KSb2 (C2/m)
functional: r2SCAN + spin-orbit coupling
remark: The undoped crystal's own electrons and holes change the coefficient by 10 μV/K or more up to 10¹⁹ per cm³ at 600 K and up to 10²⁰ at 900 K, and the second set's often at heavier doping and lower temperature too. Those values, of which some even have their sign reversed, hang on the gap, and on giving electrons and holes the same relaxation time. r2SCAN usually makes a gap too narrow. HSE06 gives these bands a gap of 0.64 eV
undoped electrical conductivity over relaxation time at room temperature: 0.00066 ×10¹⁸ per Ω m s
undoped electrical conductivity over relaxation time at 600 K: 0.13 ×10¹⁸ per Ω m s
undoped electrical conductivity over relaxation time at 900 K: 0.94 ×10¹⁸ per Ω m s

BaYCuTe2S (Cmcm)
functional: HSE06 + spin-orbit coupling
undoped electrical conductivity over relaxation time along the a axis at 600 K: 0.00018 ×10¹⁸ per Ω m s
undoped electrical conductivity over relaxation time along the a axis at 900 K: 0.011 ×10¹⁸ per Ω m s
undoped conductivity σ along lattice vector b divided by scattering time τ at 600 K: 9e-05 ×10¹⁸ per Ω m s
undoped conductivity σ along lattice vector b divided by scattering time τ at 900 K: 0.0056 ×10¹⁸ per Ω m s
ratio of c-axis electrical conductivity to relaxation time at 600 K without doping: 5e-05 ×10¹⁸ per Ω m s
ratio of c-axis electrical conductivity to relaxation time at 900 K without doping: 0.0029 ×10¹⁸ per Ω m s

LiBeAs (P4/nmm)
functional: r2SCAN + spin-orbit coupling
undoped electrical conductivity over relaxation time along the a axis at 900 K: 0.0031 ×10¹⁸ per Ω m s
ratio of c-axis electrical conductivity to relaxation time at 900 K without doping: 0.00065 ×10¹⁸ per Ω m s

In2SiTe (I-42d)
functional: HSE06 + spin-orbit coupling
undoped electrical conductivity over relaxation time at 600 K: 0.00017 ×10¹⁸ per Ω m s
undoped electrical conductivity over relaxation time at 900 K: 0.0083 ×10¹⁸ per Ω m s

Ge7Si25 (P1)
functional: HSE06 + spin-orbit coupling
undoped electrical conductivity over relaxation time at 600 K: 0.00047 ×10¹⁸ per Ω m s
undoped electrical conductivity over relaxation time at 900 K: 0.024 ×10¹⁸ per Ω m s

TiP-type HfAs
functional: HSE06 + spin-orbit coupling
undoped electrical conductivity over relaxation time at room temperature: 140 ×10¹⁸ per Ω m s
undoped electrical conductivity over relaxation time at 600 K: 150 ×10¹⁸ per Ω m s
undoped electrical conductivity over relaxation time at 900 K: 160 ×10¹⁸ per Ω m s

CuAu2InO6 (C2/c)
functional: HSE06 + spin-orbit coupling
undoped electrical conductivity over relaxation time at 900 K: 0.00020 ×10¹⁸ per Ω m s

KCuO (I4/mmm)
functional: r2SCAN + spin-orbit coupling
remark: The undoped crystal's own electrons and holes change the coefficient by 10 μV/K or more up to 10¹⁸ per cm³ at 900 K, and the second set's often at heavier doping and lower temperature too. Those values hang on the gap, and on giving electrons and holes the same relaxation time. r2SCAN usually makes a gap too narrow; The holes are so heavy that they may hop rather than move in bands, which the calculation assumes
undoped electrical conductivity over relaxation time at 900 K: 0.00080 ×10¹⁸ per Ω m s